Calculated properties

| Crystal | Space group | System | Functional | Remark | Result |
|---|---|---|---|---|---|
| clean (2×2)-reconstructed GaAs(111)B surface | - | reaction H2S(g) → SH* + H* (dissociative adsorption) at two atoms of one trimer (bare As and bare As), surface cell area 1.66 nm² | transition-state theory on RPBE//r2SCAN+rVV10 | r2SCAN+rVV10 missed its lab check on barriers | log10 of the reaction rate per free site in s⁻¹ from the gas at 1 Torr and 400 °C -9.6; log10 of the reaction rate per free site in s⁻¹ from the gas at 1 Torr and 550 °C -7.3; log10 of the reaction rate per free site in s⁻¹ from the gas at 1 Torr and 700 °C -5.6 |
| InGaZnO4 (R3m) with Y on 11.1% of the Ga sites (1.4×10²¹ cm⁻³) | - | crystal with Ga and Zn in separate layers, periodic array of neutral dopants, at the undoped r2SCAN lattice, no spin-orbit coupling | HSE06 on r2SCAN geometries | not checked against measurements | doped-to-undoped conduction band velocity ratio at the filling level for one electron per dopant, corrected for supercell band folding 1; unfolded conduction-band spectral weight at the Fermi level expected for one electron per dopant 95 %; contribution of yttrium orbitals to the conduction band at the hypothetical Fermi surface for one electron per dopant 1.2 %; host CB weight on the substitution site before doping (at EF for one electron per dopant) 1.8 % |
| amorphous indium zinc oxide with an atomic In:Zn ratio of 1:5 | - | O atom (neighbours Zn at 1.92 Å (which has 4 O), Zn at 1.94 Å (4 O), Zn at 2.04 Å (4 O), Zn at 2.11 Å (5 O)), defect-free, melt-quenched sample 5, broadened by 1 eV, energy scale aligned to the experimental peak of ZnO | LAK with a full core hole on r2SCAN geometries | such values missed their lab check; a learned potential made the glass | O K-edge absorption threshold (taken at a cross-section of 0.25 Mb) 531.88 eV; centre of gravity of the oxygen K-edge X-ray absorption spectrum over 528–548 eV 538.57 eV; O K-edge NEXAFS peak position (1st of 2) 534.0 eV; E_peak (O K-edge XAS, 2nd of 2 peaks) 545.8 eV |
| bulk GaAs (F-43m) in which Sn substitutes for 6.25% of the As (N_Sn = 1.4×10²¹ cm⁻³) | - | periodic neutral impurities, r2SCAN lattice of the undoped host, spin-orbit coupling neglected | TASK on r2SCAN geometries | not checked against measurements | shift caused by doping in the lowest of the levels split from the top of the valence band -0.718 eV; share of the valence-band-edge spectral weight in the lowest split level 18 %; dopant-induced energy shift of the second-lowest-lying state split from the valence-band edge 0.397 eV; spectral weight of the second-lowest VBM-derived level 80 % |
| the reaction N2H4* → NH2NH* + H* on Ir(111) precovered with 7.8 CO per nm² | - | 1.03 nm² cell | harmonic transition-state theory on optB88-vdW//rev-vdW-DF2 | the same calculation in rev-vdW-DF2 missed its lab check on clean surfaces' barriers; the layer rearranges into a higher form than its reference, and a lower one may exist | log10 of the forward rate constant in s⁻¹ at 200 °C 6.1; log10 of the forward rate constant in s⁻¹ at 300 °C 7.4; log10 of the forward rate constant in s⁻¹ at 400 °C 8.2; log10 of the reverse rate constant in s⁻¹ at 300 °C, per site at unit coverages 5.8 |
| β-Si3N4 | P63/m | N-site vacancy next to Si-site Hf, most stable geometry for each charge state | DFT-HSE06 | the supercell may bias an open shell's anisotropy; not checked against measurements | lowest principal value of the force dipole tensor at defect charge q = 0 (positive when it dilates the crystal) 9.0 eV; P2 (q = 0), elastic dipole tensor eigenvalue with P1 ≤ P2 ≤ P3 (positive for expansion) 10.6 eV; largest principal value of the elastic dipole tensor in charge state 0 (positive for lattice expansion) 11.7 eV |
| reaction Ru(CH2CHCHCH2)(PhEt)* → Ru(CH2CHCHCH)(PhEt)* + H* on Ru(10-15) precovered with 5.9 CO per nm² | - | 1.69 nm² cell, PhEt: ethylbenzene | harmonic transition-state theory on RPBE//rev-vdW-DF2 | any barrier to entering the layer is left out; may be too fast, as any rise to the separated fragments isn't counted | decadic logarithm of the reactive sticking coefficient at 300 °C in the absence of blocking by the layer -11.2 |
| alpha-quartz SiO2 | P3221 | C on Si's site next to interstitial Li, charge 0, spin 1/2, about C1 symmetry, nucleus: O with 1 C at 1.32 Å and 1 Si at 1.61 Å, 1.32 Å from the atom with the most spin | DFT-HSE06 | - | isotropic part of the ¹⁷O hyperfine tensor -53.0 MHz; anisotropic ¹⁷O hyperfine coupling constant b (A∥ = a + 2b) -16.5 MHz; ¹⁷O quadrupole coupling constant -10.4 MHz; quadrupole asymmetry parameter 0.13; ∫(ρ↑ − ρ↓) dV over the atom's Voronoi cell 0.095 electrons; l = 0 projected spin population in the atom's PAW sphere 0.006 electrons |
| wurtzite AlN | P63mc | Sc on Al's site next to interstitial H, charge 0, spin 1/2, about Cs symmetry, nucleus: N with 4 Al at 1.88 to 1.91 Å, 2.33 Å from the atom with the most spin | PBEsol on HSE06 geometries | this charge is never the stable one | ¹⁴N Fermi contact hyperfine constant 6.27 MHz; nitrogen-14 anisotropic hyperfine parameter (A∥ − a)/2 2.91 MHz; ¹⁴N NQCC 0.07 MHz; ∫(ρ↑ − ρ↓) dV over the atom's Voronoi cell 0.055 electrons |
| Rh(CH2CHCH2)3* → Rh(CH2CHCH2)2* + CH2CHCH2* on Rh(100) | - | - | rev-vdW-DF2 | this method puts whole depositions too far uphill; a bond is so stretched that an adsorbate may be little more than its pieces | ΔrE for separately adsorbed species -0.74 eV |
| m-HfO2 | - | Hf-site Sc next to Hf-site La, charge -1, spin 1/2, about C1 symmetry, nucleus: Sc with 7 O at 2.03 to 2.63 Å, part of the defect, 2.04 Å from the atom with the most spin | DFT-HSE06 | transition-metal guests' couplings missed their lab check; this charge is never the stable one | Fermi contact hyperfine coupling of ⁴⁵Sc -12.4 MHz; axial ⁴⁵Sc HFC parameter b (A∥ = A_iso + 2b) 0.92 MHz |
| amorphous mixed oxide of indium, gallium and zinc in the atomic proportions 5:1:3 | - | O atom (bonded to 2 In and 2 Zn; 3.28 Å from the defect) at an O vacancy (charge +2; the missing O was bonded to 1 In, 1 Ga and 1 Zn; nearest metals Ga at 1.8 Å, Zn at 2.1 Å, In at 2.4 Å, Zn at 3.3 Å and In at 3.4 Å) | DFT-r2SCAN | such values missed their lab check; a learned potential made the glass | ¹⁷O quadrupole coupling constant (C_Q) 3.35 MHz; η (EFG) 0.29 |
| Cu(P(CH3)3)Cp adsorbed on Al-terminated θ-CuAl2(001) precovered with 3.3 (Cp) per nm² | - | 1.83 nm² surface supercell | rev-vdW-DF2 | the search may have missed a lower arrangement of the layer | length of the Cu–P bond in the adsorbed state 2.11 Å; longest C–P bond in the adsorbed species 1.84 Å; longest Cu–C bond in the adsorbed species 2.22 Å; d(C–C) in the adsorbate 1.43 Å |
| wurtzite Al0.67Sc0.33N(0001) capacitor with short-circuited Mo(110) electrodes | - | 8 cation planes thick, ordered alloy with zigzag chains of the rarer cation, bcc Mo strained to fit the film, abrupt single-domain model, with W in place of the metal of the electrode's first plane at its top interface, polarized away from the top interface | LDA on r2SCAN+rVV10 geometries | the same calculation in HSE06 missed its lab check | n-type Schottky barrier with polarisation pointing away from the interface 0.75 eV; Φn (P pointing toward the interface) 1.12 eV; Schottky barrier for holes ΦBp (P away from the contact) 2.05 eV; hole injection barrier at the electrode to which the polarization points 1.68 eV |
| H interstitial near the amorphous Al2O3/amorphous Si3N4 interface | - | 4.6 Å from interface 1 in a-Al2O3, bonded to 1 O for q = +1 and to 1 Al for q = -1 | HISS | one site in one model; shallow levels aren't counted; its depth differs with its charge | stable charge state at the VBM of amorphous Si3N4 1 e; q(EF = E_CBM), a-Si3N4 -1 e |
| gas-phase ion-pair formation e⁻ + GeCl2(PMe3) → GeCl(PMe3)⁺ + Cl⁻ + e⁻ | - | - | CCSD(T)//ωB97X-D3(BJ) | not checked against measurements | Eth (thermochemical, 0 K) 6.51 eV |
| free-standing ZrO2 slab (parent phase: tetragonal P42/nmc, orientation: (110), cation layers: 6) | - | orientation given for a 3.6 × 3.6 × 5.2 Å bulk cell, excess oxygen bound as peroxide, 1 O per 26 Å² cell on each surface | LDA on r2SCAN+rVV10 geometries | not checked against measurements; the bare film is only metastable; it may have no barrier to the lower form; only metastable | ΔE_rxn for bare film + O2 → surface peroxide, per O added (negative if exothermic) -0.596 eV |
| GaSe | P63/mmc | brittle cleavage parallel to the (0001) crystallographic plane, β-GaS prototype | r2SCAN+rVV10 | this method missed its lab check; leaves out plastic flow and lattice trapping | K_Ic (Griffith) 0.087 MPa m^0.5 |
| Si3H8* → SiH3SiH2SiH2* + H* on Cl-precovered, Si-terminated CoSi2(111) (9.0 Cl/nm²) | - | 1.12 nm² surface supercell | harmonic transition-state theory on RPBE//rev-vdW-DF2 | the surface itself rearranges; the layer rearranges into a higher form than its reference, and a lower one may exist; may include a further rebuilding of the surface; a lower path may have been missed | log10 of the reverse rate constant in s⁻¹ at 300 °C, per site at unit coverages 3.1; decadic logarithm of the reactive sticking coefficient at 300 °C in the absence of blocking by the layer -32.8 |
| W(110) with an ordered (2×1) O adlayer in triply coordinated sites at θ = 1/2 | - | reaction H2S → SH* + H* (dissociative adsorption), surface cell area 1.13 nm² | RPBE//r2SCAN+rVV10 | r2SCAN+rVV10 missed its lab check on barriers | Ea (relative to the adsorbed state) 0.31 eV; apparent activation energy (TS relative to the separated reactants) 0.22 eV; ΔE‡_rev 1.32 eV |
| 2×1-reconstructed H-terminated diamond (001) | - | neutral Si atom on C's site, surface cell area 1.01 nm² | RPBE//r2SCAN+rVV10 | r2SCAN+rVV10 missed its lab check | E_seg(9→1), top layer, negative = favourable -3.07 eV; E_seg, 9th → 2nd layer (negative if favorable) -1.93 eV; segregation energy from layer 9 to layer 3 (between dimer rows), negative if favorable -1.76 eV; energy change on moving the atom from the ninth to the third layer, beneath a dimer row 0.19 eV; energy change on moving the atom from the ninth to the fourth layer, between dimer rows -1.03 eV; energy change on moving the atom from the ninth to the fourth layer, beneath a dimer row 0.75 eV |
| amorphous gallium zinc oxide with an atomic Ga:Zn ratio of 1:1 | - | O atom (bonded to 1 Ga and 3 Zn at 1.90 to 2.12 Å), pristine, quenched model 8 | DFT-r2SCAN | such values missed their lab check; a learned potential made the glass | ¹⁷O quadrupole coupling constant (C_Q) -1.46 MHz; η (EFG) 0.53 |
| surface reaction Al(CH3)3Br* + ZrBr3* → Al(CH3)2Br* + Zr(CH3)Br3* on an Al-terminated (110) slab of D0_23 ZrAl3 | - | - | r2SCAN+rVV10//rev-vdW-DF2 | the same calculation in rev-vdW-DF2 missed its lab check; the saddle is only one stage's, and another may be higher; DFT didn't follow the whole path | barrier height from the separately adsorbed reactants 0.12 eV |
| ferroelectric orthorhombic (Pca2_1) Hf0.5Zr0.5O2(111) sandwiched between short-circuited Ir(111) electrodes | - | 6 cation planes thick, ordered alloy, fcc Ir strained to fit the film, abrupt single-domain model, polarization counted from cubic fluorite, with 1/2 O added for each outermost cation at its top interface, polarized toward the top interface | LDA on r2SCAN+rVV10 geometries | not checked against measurements | change in electron barrier height at the top interface relative to the stoichiometric interface 0.31 eV |
| ZrSiO4 | I41/amd | Si-site Cu | DFT-HSE06 | - | Cu–O nearest-neighbour bond length for charge +1 1.73 Å; distance of the Cu atom from the lattice site, charge +1 0.22 Å; Cu–O nearest-neighbour bond length for charge 0 1.77 Å; distance of the Cu atom from the lattice site, charge 0 0.00 Å; Cu–O nearest-neighbour bond length for charge -1 1.80 Å; distance of the Cu atom from the lattice site, charge -1 0.01 Å |
| InP | F-43m | magnesium on the indium sublattice at the In-core 30° Shockley partial dislocation, Burgers vector 1/6⟨112⟩, line along ⟨110⟩, glide plane (111), core structure: glide set, with its core atoms paired along the line, one defect per 16.7 Å of line | HSE06 on r2SCAN geometries | not checked against measurements | most stable charge state at the dislocation core with the Fermi level 65% of the way up the gap 1 e; most stable charge state in the bulk with the Fermi level 65% of the way up the gap -1 e |
| lone vanadium atom on a free-standing one-layer 1H-MoTe2 membrane with one missing Te atom in the top face | - | adsorbed from above | r2SCAN+rVV10 | this method missed its lab check | out-of-plane position relative to the sheet centre plane 1.80 Å |
| amorphous mixed oxide of indium, gallium and zinc in the atomic proportions 3:1:1 | - | O atom (neighbours Zn at 2.02 Å (which has 5 O), In at 2.18 Å (6 O), In at 2.25 Å (6 O), In at 2.25 Å (6 O)), defect-free, melt-quenched sample 7, broadened by 1 eV, energy scale aligned to the experimental peak of ZnO | LAK with a full core hole on r2SCAN geometries | not checked against measurements; a learned potential made the glass | O K-edge XAS peak cross-section (1st of 2 peaks) 1.42 Mb; O K-edge absorption cross section at the 2nd of 2 peaks 0.71 Mb |
| gaseous Mg(OiPr)2⁺ | - | doublet, cation of: diisopropoxomagnesium | ωB97X-D3(BJ) | - | net Hirshfeld charge on the Mg atom 0.92 e; least positive Hirshfeld charge on one isopropoxo ligand -0.31 e; most positive Hirshfeld charge on one isopropoxo ligand 0.39 e; Hirshfeld ρs(Mg) 0.02; lowest Hirshfeld spin population on one isopropoxo ligand 0.00; highest Hirshfeld spin population on one isopropoxo ligand 0.97 |
| hafnon (HfSiO4) | - | Si-site vacancy next to Si-site P, charge 0, spin 1/2, about C1 symmetry, nucleus: O with 1 Si at 1.63 Å and 2 Hf at 2.13 to 2.23 Å, 2.66 Å from the atom with the most spin | DD-PBE0 on HSE06 geometries | the sign means little, as η is near 1 | ¹⁷O quadrupole coupling constant -2.59 MHz |
| MgZnO2(Pmc21):Nb_Zn 6.25%, 1.3×10²¹ cm⁻³ | - | long-range-ordered alloy, regularly spaced neutral dopants, constrained to the pristine r2SCAN cell, no SO coupling | TASK on r2SCAN geometries | not checked against measurements | Fermi velocity relative to that of the undoped band, corrected for supercell zone folding 0.94; band-unfolding weight on the Fermi surface 90 %; Nb band character at EF 5.5 %; contribution of the replaced host atom to the band at the Fermi surface before doping 2.1 % |
| amorphous Ga-Zn oxide (Ga:Zn = 1:5) | - | Zn atom (bonded to 4 O; 3.87 Å from the defect) at an O vacancy (charge +2; the missing O was bonded to 1 Ga and 3 Zn; nearest metals Ga at 2.0 Å, Zn at 2.1 Å, Zn at 2.6 Å, Zn at 2.7 Å and Ga at 3.2 Å) | DFT-r2SCAN | not checked against measurements; a learned potential made the glass; without the cell's charged background, about 0.2 eV higher per unit of positive charge; with the core hole its sign may differ | ΔEB(Zn 1s, initial state) with respect to the pristine-film Zn average 0.48 eV; Zn 1s BE shift (initial state only, same atom, defective minus pristine) 0.57 eV |